Simulation summary

- CuBC4N4 in P-43m, #215: r²SCAN, harmonic lowest optical phonon at Γ (negative if imaginary) by r2SCAN 83 cm⁻¹, highest phonon at Γ without the LO shift by r2SCAN 2315 cm⁻¹, lowest phonon among the waves that double the cell (negative if imaginary) by r2SCAN 28 cm⁻¹, most imaginary phonon (negative, or 0 if there is none) by r2SCAN 0 cm⁻¹, top of the phonon spectrum by r2SCAN 2315 cm⁻¹, mean phonon frequency by r2SCAN 620 cm⁻¹